[DFT (PBEsol)] triclinic SiO2 [P1], Au_Si (site 2 of 4), substitution level 1/8: absorption edge at α = 10 μm⁻¹ = 3.189 eV, R(589 nm) = 7.647 %, RI at 589 nm = 1.757, extinction coefficient at 589 nm = 0.095, RI at 193 nm = 1.711, extinction coefficient at 193 nm = 0.206